Task: estimate the LDA result for Ni8AgAu (No. 10).
Answer: density of states within about 0.4 eV of the Fermi level 1.509 states/eV per atom, spin polarisation near the Fermi level -57.06 % and largest spin moment on one atom 0.629 μB

Q: What does MS0 give for TaNbN2 (No. 174) (in the TaWN2 lattice)?
A: The density of states within about 0.4 eV of the Fermi level is 0.148 states/eV per atom.

Task: estimate the r²SCAN+SOC result for CuAgHgGeSe3Te (No. 1).
Answer: density of states within about 0.4 eV of the Fermi level 0.110 states/eV per atom

Q: What does r2SCAN give for Zr5TiSn2 (No. 139)?
A: The density of states within about 0.4 eV of the Fermi level is 1.175 states/eV per atom, the highest zone-centre vibration of the computed cell is 206.4 cm⁻¹ and the energy of mixing from Ti3Sn and Zr3Sn in the Pm-3m structure is 19.65 meV/atom.

Task: estimate the r²SCAN+rVV10 result for NbCo5 (No. 65).
Answer: density of states within about 0.4 eV of the Fermi level 0.764 states/eV per atom, spin polarisation near the Fermi level -49.90 % and largest spin moment on one atom 1.756 μB

Task: estimate the r2SCAN result for CaRuO3 (Cmcm) (remark: doubtful: a missing or small moment may come from starting with too little spin, or none).
Answer: density of states within about 0.4 eV of the Fermi level 0.641 states/eV per atom

Q: What does HSE06 give for ZrVC (No. 122)?
A: The density of states within about 0.4 eV of the Fermi level is 0.411 states/eV per atom.

Task: estimate the HSE03 result for half-Heusler MnRhSb.
Answer: density of states within about 0.4 eV of the Fermi level 0.533 states/eV per atom, spin polarisation near the Fermi level -1.83 % and largest spin moment on one atom 4.320 μB

Task: estimate the PBEsol result for Cd3HgSe4 (Pm-3m).
Answer: density of states within about 0.4 eV of the Fermi level 0.263 states/eV per atom and highest zone-centre vibration of the computed cell 161.7 cm⁻¹

Task: estimate the LDA result for Hf3Rh2Cu (No. 123).
Answer: density of states within about 0.4 eV of the Fermi level 0.778 states/eV per atom

Q: What does HSE06 give for Cu3Se2 (R32)?
A: The density of states within about 0.4 eV of the Fermi level is 0.453 states/eV per atom and the highest zone-centre vibration of the computed cell is 205.2 cm⁻¹.

Q: What does LDA give for Co2RhNi3Mg6 (No. 71)?
A: The density of states within about 0.4 eV of the Fermi level is 0.930 states/eV per atom.

Q: What does LDA give for ZrNbAl4 (No. 191)?
A: The density of states within about 0.4 eV of the Fermi level is 0.714 states/eV per atom and the highest zone-centre vibration of the computed cell is 403.7 cm⁻¹.

Task: estimate the PBEsol result for Bi2RuAlO6 (No. 148).
Answer: density of states within about 0.4 eV of the Fermi level 0.398 states/eV per atom, spin polarisation near the Fermi level -56.21 %, shear modulus (Hill average) 59.22 GPa, Young's modulus (Hill average) 158.1 GPa, elastic constant C11 274.4 GPa and elastic constant C12 192.5 GPa

Q: What does r2SCAN give for TaV5Sn6 (No. 71)?
A: The density of states within about 0.4 eV of the Fermi level is 0.674 states/eV per atom, the highest zone-centre vibration of the computed cell is 310.4 cm⁻¹ and the energy of mixing from VSn and TaSn in the P6/mmm structure is 13.44 meV/atom.

Q: What does WC give for Hg2AuCu (No. 123)?
A: The density of states within about 0.4 eV of the Fermi level is 0.300 states/eV per atom.

Task: estimate the r²SCAN+rVV10 result for Zr5VC6 (No. 164) (in the Ta5VC6 lattice).
Answer: density of states within about 0.4 eV of the Fermi level 0.234 states/eV per atom

Task: estimate the r2SCAN result for Ge13C (No. 119) (-1% isotropic strain within the (001) plane).
Answer: density of states within about 0.4 eV of the Fermi level 0.071 states/eV per atom, energy relative to the unstrained cell 2.056 meV/atom and mean in-plane stress, positive in tension -1.576 GPa

Q: What does PBEsol give for Be2Pb2PAs3 (No. 5)?
A: The density of states within about 0.4 eV of the Fermi level is 0.095 states/eV per atom.

Task: estimate the vdW-DF3-opt2 result for Sc6Au4AlIn (No. 139).
Answer: density of states within about 0.4 eV of the Fermi level 0.787 states/eV per atom

Task: estimate the r2SCAN result for CoRh3Sn8 (No. 89).
Answer: density of states within about 0.4 eV of the Fermi level 0.407 states/eV per atom

Q: What does PBEsol give for TaNb4W (No. 12)?
A: The density of states within about 0.4 eV of the Fermi level is 1.167 states/eV per atom, the shear modulus (Hill average) is 44.07 GPa, the Young's modulus (Hill average) is 123.3 GPa, the highest zone-centre vibration of the computed cell is 219.9 cm⁻¹, the energy of mixing from Ta5W and Nb5W in the C2/m structure is 4.686 meV/atom and the Poisson's ratio (Hill average) is 0.399.

Q: What does HSE06 give for Ru4NiPt3P4 (No. 215) (remark: doubtful)?
A: The density of states within about 0.4 eV of the Fermi level is 0.363 states/eV per atom.

Task: estimate the LDA result for Nb4Rh4Sn3Sb (No. 215) (-0.5% isotropic strain within the (111) plane).
Answer: density of states within about 0.4 eV of the Fermi level 0.874 states/eV per atom